When the recoil ejection of F from the surface of amorphous HfO2 with 6.7 OH per nm², then modified (OH replaced by F: 0.8 per nm²) (topmost F, bonded to 1 surface Hf atom, initial velocity along the outward normal, 1.19 nm² supercell, T = 0 K) is calculated with r2SCAN molecular dynamics (remark: not checked against measurements; the fragment may still share charge with the slab where its flight was stopped; a learned potential made the glass), the outward kinetic energy of the emitted fluorine atom far from the surface, estimated for a recoil of 8.367 eV is 0.18 eV.
When the recoil ejection of F from the surface of surface formed when 8.5 F atoms per nm² are added to clean Si(100) with p(2×2) dimer buckling (topmost F, bonded to 1 surface Si atom, initial velocity along the outward normal, 1.18 nm² supercell, T = 0 K) is calculated with r2SCAN molecular dynamics (remark: not checked against measurements), the outward kinetic energy of the emitted fluorine atom far from the surface, estimated for a recoil of 6.833 eV is 0.19 eV and the outward kinetic energy of the emitted fluorine atom far from the surface, estimated for a recoil of 8.337 eV is 1.97 eV.